Simulation summary

With SevenNet-0 (machine-learned potential), we obtain for neutral antisite mercury on the cadmium sublattice (HgCd) (next to 1 S and 3 Se) in trigonal Cd2HgS2Se (P3m1) (24-atom supercell, elemental reference states) a formation energy of 0.92 eV. Calculations on orthorhombic LiGaS2 (lithium gallium disulfide) (Pmn21) with MACE-MPA-0+D3(BJ) (machine-learned potential) yield a lowest optical phonon at the zone centre (negative if imaginary) of 76.04 cm⁻¹. Calculations on monoclinic FeTi2S4 (C2/m) with DFT-r2SCAN (remark: doubtful: it includes the strain energy of another functional's geometry) yield a formation energy of -1.22 eV per atom. With SCAN, we obtain for nitrogen incorporated on the oxygen sublattice (NO) (4-fold site) in monoclinic hafnium(IV) oxide (N doping level: 6.25%) a net spin moment of the cell of 1 μB and a largest spin moment on one atom of 0.491 μB. Calculations on titanium incorporated on the scandium sublattice (TiSc) in CsCl-type ScAg (1 of 16 replaced) with DFT-r2SCAN yield a lattice constant a of 3.409 Å, a mean distance from the doped site to its 8 nearest neighbours of 2.869 Å and a change in volume per atom of -0.832 %. With AM05, we obtain for cubic Li8Na4Hg3Pb (Pm-3m) a density of states within about 0.4 eV of the Fermi level of 0.466 states/eV per atom. With DFT (LDA), we obtain for a (110) film of Co (about 9 Å thick, with Fe for the outermost Co) a density of states within about 0.2 eV of the Fermi level of 1.205 states/eV per atom, a spin polarisation near the Fermi level of -63.69 % and a largest spin moment on one atom of 2.756 μB. Calculations on the orthorhombic CsCuCl2Br (100) surface (Cmcm) (7.2 Å slab) with DFT-PBEsol yield an ionization potential of 5.44 eV. Calculations on sulfur incorporated on the selenium sublattice (SSe) (3-fold site) in rhombohedral Mo6TlSe8 (R-3) (1 of 16 replaced) with GFN1-xTB (tight binding) yield a density of states within about 0.4 eV of the Fermi level of 0.844 states/eV per atom. Calculations on antimony incorporated on the tungsten sublattice (SbW) in hexagonal NbWSe2Te2 (P-6m2) (1 of 4 replaced) with PBE+D3(BJ) yield a density of states within about 0.4 eV of the Fermi level of 0.623 states/eV per atom. With SCAN, we obtain for geikielite (magnesium titanium trioxide) (R-3) a calculated widest gap near the Fermi level of 4.100 eV and a calculated gap between filled and empty levels of 4.100 eV. Experimentally, it has a band gap of 3.7 eV (geikielite). With DFT-PBE, we obtain for the trigonal In2GaAs2Sb (11-20) surface (P3m1) (4.3 Å slab) an ionization potential of 5.05 eV. With PET-OMat-S+D3(BJ) (machine-learned potential), we obtain for monoclinic ScIn4AlN6 (Pm) a volume of 11.8 Å³ per atom. With DFT (LDA), we obtain for triclinic TaWSi4 (P-1) a volume of 13.6 Å³ per atom. With DFT-PBEsol, we obtain for chlorine incorporated on the sulfur sublattice (ClS) in cubic zirconium oxide sulfide (1 of 8 replaced) a calculated widest gap near the Fermi level of 2.391 eV and a calculated gap between filled and empty levels of 0.000 eV. Calculations on the delafossite copper(I) gallium oxide (11-20) surface (5.9 Å slab) with DFT-r2SCAN yield a mean distance to the nearest neighbour of 1.852 Å, a distance between the film's outermost nuclei of 4.569 Å and a shortest distance between two atoms of 1.832 Å.